DFT (r2SCAN) gives an In atom (with a share of the trapped electrons; neighbours O at 2.11, 2.14, 2.21, 2.24 and 2.34 Å; nearest metal In at 3.03 Å; 4.46 Å from the defect) at interstitial H (charge -1; as a hydroxyl; nearest metals Ga at 2.4 Å, In at 2.8 Å, In at 2.8 Å, Ga at 2.9 Å and Zn at 2.9 Å) in low-density amorphous InGaZnO₄ (5.53 g/cm³) (remark: not checked against measurements; a learned potential made the glass; it may ionize in a larger cell; metals trap two of the electrons, and in HSE06 such forms are almost never as stable as charge +1; includes a lasting rearrangement of the glass; without the cell's charged background, about 0.2 eV higher per unit of positive charge; with the core hole its sign may differ) an initial-state ΔBE(In 1s) vs. the In mean in the defect-free film of 0.32 eV and an initial-state indium 1s core-electron binding energy minus that of the same atom without the defect of 0.13 eV.